Simulation summary

compound  symmetry  case  theory  remark  result
YAu₂ intermetallic  I4/mmm, No. 139  (001) surface, 13.4 Å thick film  PET-MAD-S 1.6 (machine-learned potential)  -  surface formation energy 1.24 J/m²
ordered Ga₀.₇₅Al₀.₂₅Sb  I222, No. 23  -  rMS-RPBEl  -  DOS near E_F (about ±0.4 eV) 0.381 states/eV per atom
GeSnS2Te2  C2/m  -  vdW-DF-C09  -  DOS near E_F (about ±0.4 eV) 0.420 states/eV per atom
RhNi₄Cu₄ intermetallic  I4/mmm, No. 139  (100) surface, 7.6 Å thick film  PBEsol+DMFT  -  highest long-lived on-site d-electron moment in the paramagnetic (PM) phase 0.528 μ_B; maximum equal-time d-shell moment 1.177 μ_B; ratio of the quasiparticle effective mass to the band mass 2.253
Ga₂SiGeO₆  P31m, No. 157  -  DFT (LDA)  -  calculated band gap E_g 2.99 eV
MgHfNi₂Bi₂ intermetallic  I4̄2d, No. 122  -  PET-OMat-S+D3(BJ) (machine-learned potential)  -  G_VRH 56.89 GPa; aggregate Young's modulus Y (VRH) 142.7 GPa; C11 182.7 GPa; C12 57.08 GPa; C13 53.40 GPa; C33 177.2 GPa
MnFe₂CoPt₂ intermetallic  P4mm, No. 99  -  DFT-PBEsol  doubtful  E_form -0.04 eV atom⁻¹
Sc2CoSi2  P4/mbm  -  DFT-PBEsol  -  E_form -0.82 eV atom⁻¹
rubidium gold chloride (Rb₂AuCl)  R3̄m, No. 166  neutral Li interstitial, 28-site supercell, all Δμ = 0 relative to the elemental phases  DFT (r2SCAN)  doubtful  ΔE_f 0.27 eV
ZrV4Ru5  P4/mmm  (110) surface, 8.4 Å film  DFT (r2SCAN)  -  surface formation energy 2.53 J/m²
NbV2Cr  C2/m  -  DFT (r2SCAN)  -  calculated band gap E_g 0.00 eV
D019 Ir₃W  P6₃/mmc, No. 194  Mg incorporated on the Ir sublattice, site fraction 1/18  DFT (LDA)  doubtful: it includes the strain energy of another functional's geometry  substitution energy E_sub 0.90 eV
TaNb2O6  P42/mnm  (001) surface, 4.4 Å film  DFT-PBEsol  -  DOS near E_F (about ±0.2 eV) 0.622 states/eV per atom
hafnium vanadium indium carbide (HfV₃In₂C₂)  P3m1, No. 156  (112̄0) surface, 6.1 Å thick film  DFT (r2SCAN)  -  DOS near E_F (about ±0.2 eV) 0.610 states/eV per atom
Hf3Nb3SnSi  R-3  -  DFT-PBEsol  -  DOS near E_F (about ±0.4 eV) 0.988 states/eV per atom; E_mix (ref. Hf₃Nb₃Si₂ and Hf₃Nb₃Sn₂, both R3̄) 16.99 meV atom⁻¹
Pd2Ge3  Pnma  (001) surface, 12.6 Å film  DFT (r2SCAN)  -  E_vac − E_F 4.60 eV
Pb₇Se₂Te₅  P1̄, No. 2  Sb incorporated on the Pb sublattice (site 1 of 4), site fraction 1/14  DFT (LDA)  doubtful: it includes the strain energy of another functional's geometry  substitution energy E_sub 1.34 eV
MnNiF6  R-3  neutral Mn-on-Ni antisite, 32-atom cell  DD-RSH-CAM  -  calculated energy gap between occupied and unoccupied states 2.418 eV; total spin magnetic moment of the cell 23 μ_B; maximum site-projected spin moment 4.305 μ_B
magnesium nickel germanide (MgNi₉Ge₂)  P4/mmm, No. 123  neutral Ni vacancy (site 1 of 4), 48-site supercell  DFT (r2SCAN)  -  DOS near E_F (about ±0.4 eV) 0.687 states/eV per atom; spin polarization ratio near the Fermi energy -40.36 %; maximum site-projected spin moment 0.572 μ_B
Ga₇InSe₄S₄  Pm, No. 6  neutral S vacancy (site 2 of 4), 32-site supercell  HSE06+D3(BJ)  -  calculated largest eigenvalue gap in the neighborhood of the Fermi level 0.857 eV; calculated energy gap between occupied and unoccupied states 0.857 eV
TiRh₄Zn₂Ga intermetallic  P4/mmm, No. 123  neutral Zn vacancy (site 2 of 2), 32-site supercell, all Δμ = 0 relative to the elemental phases  PET-OMat-S (machine-learned potential)  -  ΔE_f 2.33 eV
Mg₆AuGa intermetallic  I4/mmm, No. 139  (100) surface, 4.9 Å thick film  hybrid DFT (HSE06)  -  calculated band gap E_g 0.00 eV
cobalt copper selenide (Co₄CuSe₈)  F4̄3m, No. 216  -  DFT-PBEsol  -  volume 17.9 Å³/atom
ordered In₀.₂Al₀.₈Sb  Imm2, No. 44  -  r2SCAN+D4  doubtful  conduction-band effective mass 0.29 m_0